First-principles data

Compound, Symmetry, Method, Formation energy [eV atom⁻¹]
YAl3Sb4, Pmm2, DFT-r2SCAN, -0.2
ScIrAs, P-62m, DFT-PBEsol, -1.0